DFT results

We ran r²SCAN with HSE06 band edges on Ce on Lu's site in Lu2Mo3O12 (Pbcn) (in the growth that favours it most) and found that its formation energy with Fermi level at valence band top (charge +1) is -2.80 eV, its formation energy with Fermi level at valence band top (charge 0) is 0.37 eV and its formation energy with Fermi level at valence band top (charge -1) is 6.12 eV.